First-principles data

Rh₅VSc₂B₂ [P4/mbm], neutral vanadium antisite on the Rh site (14-fold site), 40 atoms per supercell / PBEsol / near-Fermi-level density of states (DOS, window half-width ≈ 0.4 eV): 0.545 states/eV per atom / spin polarization ratio near the Fermi energy: 12.85 % / net magnetic moment of the simulation cell (spin only): 1.079 μ_B / highest spin moment of any atom: 0.536 μ_B
MoVTa₄C₄ [P1̄], neutral Ta vacancy (site 1 of 2), 30 atoms per supercell / PBEsol / near-Fermi-level density of states (DOS, window half-width ≈ 0.4 eV): 0.428 states/eV per atom
CrMnYSi₂ [I4̄m2], La-for-Y substitution, substitution level 1/5 / HSE06 / near-Fermi-level density of states (DOS, window half-width ≈ 0.4 eV): 0.256 states/eV per atom / spin polarization ratio near the Fermi energy: 20.78 % / net magnetic moment of the simulation cell (spin only): 1.129 μ_B / highest spin moment of any atom: 4.055 μ_B
Ni₆MgGe₆ [P6/mmm] / vdW-DF3-opt1 / near-Fermi-level density of states (DOS, window half-width ≈ 0.4 eV): 0.473 states/eV per atom
In₂BSb₃ [I4̄m2], Bi-for-Sb substitution (next to 2 B), substitution level 1/15 / PBEsol / near-Fermi-level density of states (DOS, window half-width ≈ 0.4 eV): 0.191 states/eV per atom
NiCo₅Ge₂Si₄ [Pmm2], Fe-for-Ni substitution, substitution level 1/4 / PBEsol / near-Fermi-level density of states (DOS, window half-width ≈ 0.4 eV): 0.621 states/eV per atom / spin polarization ratio near the Fermi energy: -5.55 % / net magnetic moment of the simulation cell (spin only): 5.354 μ_B / highest spin moment of any atom: 0.505 μ_B
Cu₃Pt₅ [R3̄m], neutral Pt vacancy (site 2 of 3), 32 atoms per supercell / LDA / near-Fermi-level density of states (DOS, window half-width ≈ 0.4 eV): 0.711 states/eV per atom
ordered W₀.₃₇₅Mo₀.₆₂₅ [Im3̄m], Fe-for-Mo substitution (next to 8 Mo), substitution level 1/20 / r²SCAN+rVV10 / near-Fermi-level density of states (DOS, window half-width ≈ 0.4 eV): 0.520 states/eV per atom / spin polarization ratio near the Fermi energy: 4.91 % / highest spin moment of any atom: 3.030 μ_B
HfTi5N5 [C2/m], Zr substituting for Ti (site 1 of 3), 20% Zr / r²SCAN+SOC / near-Fermi-level density of states (DOS, window half-width ≈ 0.4 eV): 0.424 states/eV per atom
Sn₃Cu₂Ag₂Pd₅ [Imm2] / BEEF-vdW / near-Fermi-level density of states (DOS, window half-width ≈ 0.4 eV): 0.379 states/eV per atom
Cr9Ru4 [R-3m] / r²SCAN+rVV10 / near-Fermi-level density of states (DOS, window half-width ≈ 0.4 eV): 0.974 states/eV per atom
ZnTiSc₂N [P4/mmm] / r2SCAN / near-Fermi-level density of states (DOS, window half-width ≈ 0.4 eV): 0.500 states/eV per atom
MoV₇ [R3̄m] / r2SCAN / near-Fermi-level density of states (DOS, window half-width ≈ 0.4 eV): 1.431 states/eV per atom
MoTaS₃Se [P3m1] / r²SCAN-L / near-Fermi-level density of states (DOS, window half-width ≈ 0.4 eV): 0.356 states/eV per atom
Mo3Cu4Al4 [Cm], Ag substituting for Cu (site 4 of 4), 1 in 12 / r2SCAN / near-Fermi-level density of states (DOS, window half-width ≈ 0.4 eV): 0.486 states/eV per atom
CuAuSi [F4̄3m], neutral interstitial O, 24 atoms per supercell / r²SCAN+D3(BJ) / near-Fermi-level density of states (DOS, window half-width ≈ 0.4 eV): 0.316 states/eV per atom
GaNb₄C₂ [R3̄m], neutral Ga antisite on the C site, 28 atoms per supercell / r²SCAN+SOC / near-Fermi-level density of states (DOS, window half-width ≈ 0.4 eV): 0.460 states/eV per atom
Ag₁₃Pd₃ [Amm2] / HSE06 / near-Fermi-level density of states (DOS, window half-width ≈ 0.4 eV): 0.205 states/eV per atom
Cu₅Ni₆Ta [P2/m], neutral Ta antisite on the Cu site (next to 3 Cu, 8 Ni and 1 Ta), 24 atoms per supercell / PBEsol / near-Fermi-level density of states (DOS, window half-width ≈ 0.4 eV): 0.550 states/eV per atom
Cu₄LaCa₂Si₄ [Immm], neutral Cu antisite on the Si site (3-fold site), 33 atoms per supercell / PBEsol / near-Fermi-level density of states (DOS, window half-width ≈ 0.4 eV): 0.459 states/eV per atom
Mg2Pt9Sb [P4/mmm] / r2SCAN / near-Fermi-level density of states (DOS, window half-width ≈ 0.4 eV): 0.586 states/eV per atom
YCu11Zn [P-1] / r2SCAN / near-Fermi-level density of states (DOS, window half-width ≈ 0.4 eV): 0.354 states/eV per atom
MoNiB2 [P21/m], neutral H interstitial, 32-atom cell / HSE06 / near-Fermi-level density of states (DOS, window half-width ≈ 0.4 eV): 0.193 states/eV per atom
D03 Fe₃Ge, Co-for-Fe substitution (next to 4 Fe and 4 Ge), substitution level 1/24 / r2SCAN / near-Fermi-level density of states (DOS, window half-width ≈ 0.4 eV): 0.728 states/eV per atom / spin polarization ratio near the Fermi energy: -47.94 % / net magnetic moment of the simulation cell (spin only): 56.91 μ_B / highest spin moment of any atom: 2.760 μ_B